Simulation summary

Within r2SCAN, an O atom (bonded to 2 Ga and 1 Zn; 2.58 Å from the defect) at an O vacancy holding two H (charge 0; as two H on metals; the missing O was bonded to 2 Ga and 1 Zn; nearest metals Ga at 1.7 Å, Zn at 1.8 Å, Ga at 2.1 Å, Ga at 3.0 Å and Ga at 3.3 Å) in amorphous Ga-Zn oxide (Ga:Zn = 2:1) (remark: not checked against measurements; a learned potential made the glass; with the core hole its sign may differ) is found to have an O 1s binding energy shift without final-state effects, relative to the O average in the defect-free film of -0.23 eV and a ΔE$_{B}$(O 1s, initial state) with respect to the same site in the defect-free cell of -0.10 eV.
A $\mathrm{O_{As}}$ center in AlAs (aluminium arsenide) (N↑ − N↓ equivalent to 0 μB at q = +1 and 1 μB at q = 0) was studied in HISS, where its total mass-weighted distortion ΔQ (+1/0) equals 2.87 amu^½ Å and its maximum atomic displacement between charge states +1 and 0 equals 0.50 Å.
Dissolved V in Ti2N (P42/mnm) (rich limits set by the pure elements or spontaneous vacancies, ignoring other compounds) was studied in r2SCAN (remark: not checked against measurements), where its equilibrium E$_{a}$ for interstitial diffusion from the ground-state site, Ti-rich equals 4.44 eV and its equilibrium E$_{a}$ for interstitial diffusion from the ground-state site, N-rich equals 6.64 eV.
The ($\mathrm{Sn_{Hf}}$ + $\mathrm{W_{Hf}}$) complex in m-hafnium(IV) oxide (charge -2, spin 1, about C1 symmetry, nucleus: O with 3 Hf at 2.15 to 2.21 Å and 1 W at 2.16 Å, 2.16 Å from the atom with the most spin) was studied in HSE06, where its oxygen-17 hyperfine interaction tensor eigenvalue closest to zero equals -0.66 MHz, its intermediate-magnitude principal value of the ¹⁷O hyperfine tensor equals 2.89 MHz, its oxygen-17 hyperfine interaction tensor eigenvalue farthest from zero equals -4.89 MHz and its core-polarization contribution to the ¹⁷O isotropic hyperfine coupling constant equals 1.47 MHz.
Within HSE06, a vacancy of O next to a vacancy of O in InGaZnO4 (P2/m) (Ga and Zn ordered in rows, charge +1, spin 1/2, on the O site with 3 In and 1 Zn at a mean 2.12 Å and the O site with 3 In and 1 Zn at a mean 2.12 Å, about C2h symmetry, nucleus: In with 5 O at 2.12 to 2.20 Å, with the most spin, mean of 2 alike) (remark: this charge is never the stable one; the isotropic part lacks core polarization) is found to have an A(¹¹⁵In) principal value (smallest in magnitude) of 1112 MHz, an A(¹¹⁵In) principal value (second largest in magnitude) of 1113 MHz and a ¹¹⁵In HFC tensor principal value of greatest magnitude of 1209 MHz.
Within B3LYP-D4/C-PCM, the third intermediate in the aqueous oxidation of the Si-B bond of SiH2(OH)-BH3⁻ (a cluster model of boron-doped silicon) by H2SO5 (3 further explicit waters, etchant at 1 mol/L, its parts already together, multistep oxidation; at this point: adduct) is found to have a Si(central)–B(leaving) bond length of 2.202 Å.
The ($\mathrm{C_{Si}}$ + $\mathrm{Zr_{Si}}$) complex in quartz (silicon(IV) oxide) (No. 154) (charge -1, spin 1/2, about C1 symmetry, nucleus: Zr with 5 O at 1.94 to 2.13 Å, part of the defect, 3.04 Å from the atom with the most spin) was studied in PBEsol on HSE06 geometries (remark: a lower, rearranged state exists), where its ⁹¹Zr quadrupole coupling constant C$_{Q}$ equals -52.4 MHz and its net spin within the atom's Voronoi cell equals 0.043 electrons.
A surface Pd atom (bonded to H and 9 Pd; level with the adsorbate-free surface's top heavy atom; one of 3 alike) beside the adsorbed product of the step NH3 → NH2* + H* (NH3 dissociates at a bond to H) on adsorbate-free Pd(111) (surface concentration Γ = 0.95 nm⁻²) was studied in r2SCAN on r2SCAN+rVV10 geometries (remark: the product may have lower forms), where its ground-state Bader charge of Pd equals 0.00 e and its net Bader charge of the core-ionized palladium atom, core-hole charge included equals 0.19 e.
Within HSE06 on r2SCAN geometries, Cd on Zn's site at the threading mixed (a+c) dislocation in hexagonal ZnO (zinc monoxide) (No. 186) (b = 1/3⟨11-23⟩, line direction [0001], slip plane (1$\bar{1}$00), lowest-energy core found, one defect every 10.4 Å along the line) (remark: the same calculation in r2SCAN missed its lab check in Si; may not be converged with the cell's size) is found to have a defect–dislocation interaction energy, attraction counted as positive, Fermi energy 0.14 eV above the valence band edge of 0.58 eV and a defect–dislocation interaction energy, attraction counted as positive, Fermi energy 2.45 eV above the valence band edge of 0.58 eV.
SrHfO$_{3}$ perovskite with 2 Bi on Sr sites and 1 strontium vacancy per 8 f.u. (cell relaxed to zero stress, most favorable configuration found, in space group Pm) was studied in PBEsol (remark: not checked against measurements), where its calculated VBM–CBM gap equals 3.6 eV.
the reaction Ni(acac)* + H* → Ni* + Hacac* on Al-terminated Ni2Al3(10-11) (Hacac: acetylacetone (enol), acac: acetylacetonate) was studied in optB88-vdW//rev-vdW-DF2 (remark: the same calculation in rev-vdW-DF2 missed its lab check; the barrier may be far too high, as the path may not begin at the reactant's lowest pose; only an estimate, as no saddle converged), where its activation barrier from reactants adsorbed at infinite separation equals 2.11 eV.
the sixth intermediate in the aqueous cleavage of the Si-N bond of Si(NH2)3-N(CH3)SiH3 (a cluster model of SiCN) by HF with H3O⁺ (3 further explicit waters, etchant at 1 mol/L, its parts already together, associative path; at this point: adduct) was studied in B3LYP-D4/C-PCM, where its Si(central)–N(leaving) bond length equals 2.023 Å.
Within transition-state theory on r2SCAN+rVV10, a single Co adatom on Al(111) with both in-plane lattice constants reduced by 1.5% (remark: not checked against measurements; the adatom is metastable, as it's lower once it enters or rearranges the surface; functionals disagree on its spin; only a scale, as the barrier is under 3 kT) is found to have an adatom hop rate per path along the easy diffusion direction at 250 °C of 2.3e+11 s⁻¹ and an adatom hop rate per path along the easy diffusion direction at 400 °C of 4.3e+11 s⁻¹.
The reaction Ge2H6(g) + Cl* → GeH3* + GeH3Cl(g) (exchange with a surface group; the two bonds swap partners) at a surface Sn atom next to Ge on chlorine-passivated germanium (001) surface with 2×1 periodicity (surface supercell of 2.56 nm²) was studied in r2SCAN+rVV10, where its ZPE(adsorbed state before reaction) − ZPE(separated reactants) equals 0.04 eV.
Within HSE06 on r2SCAN geometries, the O atom (of those within 4 Å) whose 1s level changes most at an O vacancy holding two H (charge 0) in amorphous oxide of Ga and Zn in the atomic ratio 5:1 (remark: such values missed their lab check; a learned potential made the glass; some sites include a lasting rearrangement of the glass) is found to have a mean magnitude of the ¹⁷O quadrupolar coupling constant C_Q over 8 sites of 5.67 MHz, a lowest absolute value of C_Q(¹⁷O) across 8 sites of 4.11 MHz, a largest absolute ¹⁷O quadrupole coupling constant C_Q among 8 sites of 7.35 MHz and a standard deviation (1σ) of the magnitude of the ¹⁷O quadrupolar coupling constant C_Q over 8 sites of 0.92 MHz.
Within binary-encounter-Bethe (BEB) theory on G0W0 levels//ωB97X-D3(BJ), gaseous TaF (name: tantalum monofluoride) (remark: not checked against measurements) is found to have an electron-impact total ionization cross section (TICS) at 50 eV of 7.61 Å², an electron-impact total ionization cross section (TICS) at 70 eV of 7.63 Å², an electron-impact total ionization cross section (TICS) at 100 eV of 7.22 Å², an electron-impact total ionization cross section (TICS) at 200 eV of 5.65 Å², an electron-impact total ionization cross section (TICS) at 500 eV of 3.34 Å² and an electron-impact total ionization cross section (TICS) at 1000 eV of 2.04 Å².
Within r2SCAN, a $\mathrm{P_{i}}$ center in orthorhombic RhSi (rhodium monosilicide) (No. 62) (most stable configuration, P on the site of a displaced Si atom, 6 Rh and 2 Si neighboring P, host Si left off lattice positions) (remark: rough, from a coarse k-mesh) is found to have a relaxation volume ΔV$_{rel}$ of 14.8 Å^3.
Within PBEsol, vacancy-mediated S diffusion on the N sublattice in theta-tantalum(III) nitride (path: the lowest for long-range travel within one plane) (remark: a rival form or path lies close; not checked against measurements) is found to have an activation volume for migration (positive when the barrier increases with pressure) of 2.0 Å^3, a dE_m/dε for in-plane biaxial strain, (001) plane (ε > 0 in tension) of -76 meV/%, a lower limit over orientations of the slope of hopping barrier versus tensile strain, uniaxial loading along [100] of -72 meV/% and an upper limit over orientations of the slope of hopping barrier versus tensile strain, uniaxial loading along [100] of 64 meV/%.
Within HSE06, C on Al's site next to Ga on Al's site in alpha-Al2O3 (R-3c) (charge 0, spin 1/2, about C1 symmetry, nucleus: O with 4 Al at 1.84 to 1.97 Å, 2.57 Å from the atom with the most spin) (remark: this charge is never the stable one) is found to have a ¹⁷O isotropic hyperfine coupling constant of -6.51 MHz, an electron–nuclear dipolar coupling constant T for ¹⁷O (A∥ = A$_{iso}$ + 2T) of -2.71 MHz, a ¹⁷O quadrupolar coupling constant C$_{Q}$ of 2.61 MHz, a η$_{EFG}$ of 0.50, a net spin within the atom's Voronoi cell of 0.017 electrons and a s-projected spin magnetization within the atom's PAW sphere of 0.001 electrons.
Hf(CH3)(NH3)Cp2 adsorbed on Hf/N-terminated HfN(100) was studied in rev-vdW-DF2, where its Bader net charge Q$_{ads}$ equals -0.65 e, its adsorbate-induced work function change, one adsorbate per 1.54 nm² equals -0.18 eV and its harmonic ν$_{max}$ of the adsorbate equals 3440 cm^-1.
PF$_{2}$_ads → PF_ads + F_ads on silicon-terminated Mo$_{5}$Si$_{3}$(110) was studied in RPBE//rev-vdW-DF2 (remark: not checked against measurements), where its reaction energy E$_{rxn}$, non-interacting separate adsorbates equals 0.00 eV.
Within rev-vdW-DF2, the reaction SiH3N(CH3)2* → N(CH3)2* + SiH3* on Si-terminated PtSi(011) (axes b < a < c) precovered with 3.8 N(CH3)2 per nm² (1.58 nm² cell) (remark: this method missed its lab check on clean surfaces' barriers; any barrier to entering the layer is left out) is found to have a TS energy vs. gas-phase reactant of 0.08 eV.
Within HSE06, Al on In's site next to N on O's site in bixbyite In2O3 (Ia-3) (charge 0, spin 1/2, on the In site with 6 O at a mean 2.18 Å, about C1 symmetry, nucleus: O with 4 In at 2.16 to 2.24 Å, 2.97 Å from the atom with the most spin) is found to have an oxygen-17 hyperfine interaction tensor eigenvalue closest to zero of 0.31 MHz, an intermediate-magnitude principal value of the ¹⁷O hyperfine tensor of 0.94 MHz, an oxygen-17 hyperfine interaction tensor eigenvalue farthest from zero of -13.1 MHz and a core-polarization contribution to the ¹⁷O isotropic hyperfine coupling constant of 3.42 MHz.
An ordered monolayer of the amine C18H39N (R-NH2 → RNH2*, R = octadecyl) on bare ZrN(100) (3.18 molecules per nm², 1 per cell) was studied in optB88-vdW on rev-vdW-DF2 geometries (remark: not checked against measurements; noisy by about 0.05 eV), where its work function of the bare surface equals 2.70 eV.
COOH adsorbed on Al/Cu-terminated η2-CuAl(001) (axes b < c < a) was studied in rev-vdW-DF2, where its shortest adsorbate-to-substrate O–Al bond distance equals 1.90 Å, its shortest adsorbate-to-substrate C–Al bond distance equals 2.07 Å, its maximum O–C bond distance in the adsorbate equals 1.33 Å and its internal O-H bond length of the adsorbate equals 0.99 Å.
Within LAK ΔSCF on r2SCAN geometries, an In atom (with a share of the trapped electrons; neighbours O at 2.21, 2.25, 2.25 and 2.35 Å; nearest metal In at 2.86 Å; 1.75 Å from the defect) at an O vacancy (charge 0; the missing O was bonded to 2 In and 1 Zn; nearest metals In at 1.8 Å, Zn at 2.0 Å, In at 2.1 Å, In at 3.5 Å and Ga at 3.5 Å) in amorphous In-Ga-Zn-O (In:Ga:Zn = 4:2:3) (remark: not checked against measurements; a learned potential made the glass) is found to have a XPS chemical shift ΔE$_{b}$ of the In 3d level relative to its mean in the defect-free film of -0.16 eV.
The reaction Si-H + H2 → Si-H + H2 of one molecule with one Si-H bond in Si-rich a-SiN:H with 13 at.% H (Si$_{52}$N$_{56}$H$_{16}$ model) (at one 1.49 Å bond picked for a low transition state, with the attacked Si bonded to 1 H, 2 N and 1 Si, and the leaving H to 1 Si, with the molecule beside it, before it reacts) was studied in r2SCAN+rVV10 (remark: the glass is a bond-switching model), where its net charge on the attacked Si by Bader partitioning equals 2.37 e, its atoms-in-molecules (AIM) net charge of the leaving hydrogen equals -0.65 e, its Bader effective charge of the attacking H atom from the molecule equals 0.01 e and its net Bader charge on the transferring H equals -0.02 e.
the gas-phase reaction Ti(iPr)(OMe)3 → Ti(OMe)3 + iPr was studied in a collision-limit estimate on ωB97M-V//PBE0-D3(BJ) (remark: not checked against measurements), where its log10(k∞,max/s⁻¹) at 200 °C equals -1.6, its log10(k∞,max/s⁻¹) at 300 °C equals 2.2 and its log10(k∞,max/s⁻¹) at 400 °C equals 4.9.
Within r2SCAN+rVV10, an individual Pb atom on the (100) surface of Pt is found to have a d$_{min}$(adatom–Pt) at the lowest-energy adsorption site of 2.79 Å, a h$_{ad}$ at the global-minimum site (zero at the clean surface's outermost atom) of 2.01 Å, a Bader charge in the most favourable adsorption site of 0.72 e and a size of the adatom's Hirshfeld spin moment at its lowest-energy binding site of 0.00 μ_B.
A Zn atom (neighbours O at 1.95, 1.96 and 2.05 Å; H at 1.64 Å; nearest metal Zn at 2.65 Å; 1.64 Å from the defect) at an O vacancy holding two H (charge +2; as one H on metal and a hydroxyl; the missing O was bonded to 1 Ga and 3 Zn; nearest metals Zn at 1.7 Å, Zn at 2.0 Å, Zn at 2.9 Å, Ga at 3.0 Å and Zn at 3.1 Å) in amorphous Ga-Zn oxide (Ga:Zn = 1:2) was studied in r2SCAN (remark: not checked against measurements; a learned potential made the glass; includes a lasting rearrangement of the glass; without the cell's charged background, about 0.2 eV higher per unit of positive charge; with the core hole its sign may differ), where its Zn 1s binding energy shift without final-state effects, relative to the Zn average in the defect-free film equals 1.18 eV and its ΔE$_{B}$(Zn 1s, initial state) with respect to the same site in the defect-free cell equals 0.88 eV.
An In atom (bonded to 6 O; 3.40 Å from the defect) at interstitial H (charge -1; as a hydroxyl; nearest metals Ga at 2.5 Å, Zn at 2.7 Å, Ga at 2.8 Å, Zn at 2.9 Å and In at 2.9 Å) in amorphous In-Ga-Zn-O (In:Ga:Zn = 1:3:6) was studied in r2SCAN (remark: not checked against measurements; a learned potential made the glass; metals trap two of the electrons, and in HSE06 such forms are almost never as stable as charge +1; includes a lasting rearrangement of the glass; without the cell's charged background, about 0.2 eV higher per unit of positive charge; with the core hole its sign may differ), where its In 1s binding energy shift without final-state effects, relative to the In average in the defect-free film equals -0.51 eV and its ΔE$_{B}$(In 1s, initial state) with respect to the same site in the defect-free cell equals -0.23 eV.
Within LAK on r2SCAN geometries, a Ga atom (bonded to 4 O at 1.81 to 1.88 Å) (the 3rd highest in coupling of 3 such) in amorphous In-Ga-Zn-O (In:Ga:Zn = 1:3:2) (quenched sample no. 6, free of defects) (remark: such values missed their lab check; a learned potential made the glass) is found to have a ⁷¹Ga quadrupole coupling C_Q (eQV_zz/h) of 11.4 MHz.